| Compound | Symmetry | Method | Remark | ΔHf [eV per atom] |
|---|---|---|---|---|
| monoclinic Au7Cd2Ga2 | C2/m, no. 12 | SevenNet-0 (machine-learned potential) | - | -0.17 |
| monoclinic InGa2Al2P5 | Cm, no. 8 | DFT-HSE06 | - | -0.56 |
| orthorhombic MgZn3Se2Te2 | Cmm2, no. 35 | PBEsol+D3 | - | -0.51 |
| tetragonal IrCo2Ni2Al5 | P4mm, no. 99 | r²SCAN+rVV10 | doubtful: it includes the strain energy of another functional's geometry | -0.69 |
| triclinic Ba2IrBiO6 | P-1, no. 2 | DFT-r2SCAN | doubtful | -1.90 |
| W2Rh9Zn | P4/mmm | DFT-r2SCAN | - | -0.26 |
| monoclinic Sc6GeS5 | C2/m, no. 12 | DFT-PBEsol | - | -1.84 |
| monoclinic Pb6STe4Se | Cm, no. 8 | DFT (LDA) | doubtful: it includes the strain energy of another functional's geometry | -0.45 |
| Pb4Sn4Se2Te3S3 | C2/m | r²SCAN+rVV10 | - | -0.48 |
| orthorhombic Cu2SiSe3 | Cmc2_1, no. 36 | MS2 | doubtful: it includes the strain energy of another functional's geometry | -0.21 |
| tetragonal CoNi2Zn | P4/mmm, no. 123 | PET-OMat-S (machine-learned potential) | - | -0.09 |
| monoclinic CsRb3Cd2Sn2 | Pm, no. 6 | DFT-PBEsol | - | -0.20 |